Calculated properties

- Ga4Al3As4Sb3 (space group P1), Ge_As (site 3 of 4), 1 of 8 replaced: PET-MAD-S 1.6+D3(BJ) (machine-learned potential) substitution energy 1.11 eV
- orthorhombic MgSiN2 (space group Pna2_1), vanadium on the Si site, 1 of 8 replaced: HSE06 calculated gap between filled and empty levels 2.834 eV, net spin moment of the cell 1 μB, largest spin moment on one atom 0.969 μB
- FeRh2In (space group Fm-3m), (110) surface, 6.5 Å film: HSE12s density of states within about 0.2 eV of the Fermi level 0.334 states/eV per atom, spin polarisation near the Fermi level -21.17 %, largest spin moment on one atom 3.891 μB
- MoNi2Cu (space group P4/mmm): LDA (remark: doubtful: it includes the strain energy of another functional's geometry) energy of formation 0.00 eV/atom
- MnAlSi(010) slab (space group Pnma), 9.1 Å thick layer: PBEsol net moment 0.28 μB/atom
- Nb2Co3Ag (space group Ama2): vdW-DF-cx (remark: doubtful: it includes the strain energy of another functional's geometry) energy of formation 0.11 eV/atom
- Cs2AgFeCl6(110) slab (space group Fm-3m), 14.3 Å thick layer: r²SCAN (remark: not the ground state) ionization energy 6.23 eV
- Ca3Au9Sn2 (space group C2/m), V_Au (q = 0) (next to 4 Au and 4 Sn), 28-atom supercell, referenced to the pure elements: SG4 (remark: doubtful: it includes the strain energy of another functional's geometry) defect formation energy 1.00 eV
- Sc2AsS (space group R-3m), La substituting for Sc, 1 in 14: PBEsol density of states within about 0.4 eV of the Fermi level 0.385 states/eV per atom
- TaNbCrFe(110) slab (space group P4mm), 4.3 Å thick layer: PBEsol surface energy 2.72 J/m2
- YNiIn2 (space group Cmcm), Mn_Ni, 1 of 8 replaced: PBEsol density of states within about 0.4 eV of the Fermi level 0.532 states/eV per atom, spin polarisation near the Fermi level -11.96 %, net spin moment of the cell 2.892 μB, largest spin moment on one atom 3.111 μB
- InGa3AsSb3(11-20) slab (space group R3m), 8.6 Å thick layer: LDA ionization energy 4.77 eV
- Nb2WMo4 (space group R3m), Mn_Mo (next to 4 Mo and 4 Nb), 1 of 16 replaced: MACE-MPA-0 (machine-learned potential) substitution energy 0.24 eV
- Sc6As5Se(010) slab (space group C2/m), 5.7 Å thick layer: r²SCAN mean distance to the nearest neighbour 2.678 Å, distance between the film's outermost nuclei 4.075 Å, shortest distance between two atoms 2.614 Å
- YRu2Ga2C (space group P4/mmm), Cu_Ru, 1 of 8 replaced: PBEsol density of states within about 0.4 eV of the Fermi level 0.464 states/eV per atom
- Ti2PdNiSi4 (space group Pm), Zr_Ti (7-fold site), 1 of 8 replaced: r²SCAN density of states within about 0.4 eV of the Fermi level 0.388 states/eV per atom
- Ta2Nb4Si5 (space group C2/c), V_Nb (q = 0) (16-fold site), 44-atom supercell, referenced to the pure elements: SOGGA (remark: doubtful: it includes the strain energy of another functional's geometry) defect formation energy 3.55 eV
- Sc5PtAu4(101) slab (space group P4/mmm), 13.2 Å thick layer: r²SCAN surface energy 1.50 J/m2
- FeTi2Si2 (space group C2/m): PET-OMat-S (machine-learned potential) (remark: without LO-TO splitting) top optical phonon 475 cm-1
- epsilon-TiO, Ce_Ti (6-fold site), 5.56% Ce doping: r²SCAN+rVV10 (remark: doubtful: the average over energy may be far from the value at the Fermi level itself, and can even change the other way) density of states within about 0.4 eV of the Fermi level 0.314 states/eV per atom
- TlO3Cl (space group R3m), (11-20) surface, 11.9 Å film: HSE06 surface energy 0.08 J/m2
- ZrPt5As (space group P4/mmm), V_Zr (q = 0), 28-atom supercell, referenced to the pure elements: r²SCAN defect formation energy 3.88 eV
- Mg2PtAg3O6, (010)-oriented film, t_film ≈ 14 Å, surface ∥ parent {11-20}_hex, Ba replacing the outermost Mg: HISS work function 3.48 eV
- MgZn2O3(11-20) slab (space group P-3m1), 6.0 Å thick layer: r²SCAN electron affinity 3.95 eV